Simulation summary

We ran DFT (r2SCAN) on the P-Mg pair (PC–MgSi) in 4H-SiC in #186 (4H polytype, charge 0, Cs but nearly C3v symmetry, local vibrational mode: the 4th highest of 4, mostly of atoms other than the defect's Mg, in a phonon gap) and found that its fractional contribution to the mode kinetic energy from a C neighbour 2.03 Å away from the Mg of the defect is 0.29, its fractional contribution to the mode kinetic energy from a C neighbour 2.02 Å away from the Mg of the defect is 0.18, its fractional contribution to the mode kinetic energy from a C neighbour 2.52 Å away from the Mg of the defect is 0.17, its fraction of the mode's kinetic energy localized on the defect's Mg atom is 0.05 and its fractional contribution to the mode kinetic energy from a C neighbour 2.11 Å away from the Mg of the defect is 0.05.